Calculated properties

| crystal | functional | result |
|---|---|---|
| Al8Ga22In6N36:Hg | HSE06 with charge correction, and PBE+U band edges corrected to HSE06 | PL energy 1.81 eV |
| Hg–O complex in Ga30In6N36 | HSE06 with charge correction, and PBE+U band edges corrected to HSE06 | PL energy 2.00 eV |
| Al12Ga18In6N36:Hg | VASP (HSE06 on PBE+U geometries) | PL energy 1.89 eV; radiative capture coefficient Cn 0.193 10⁻¹³ cm³/s |